DFT results

Calculations on WHO₂Cl* on W(110) with rev-vdW-DF2 (remark: some starts fell apart, so it may be short-lived) yield a d$_{max}$(W-O) within the adsorbate of 1.93 Å.

With rev-vdW-DF2, we obtain for adsorbed WO(OH)Cl$_2$ on Si-terminated tetragonal WSi$_2$(112) (remark: the surface itself rearranges) a d$_{max}$(W-O) within the adsorbate of 2.28 Å and a length of the O–H bond in the adsorbed state of 0.99 Å.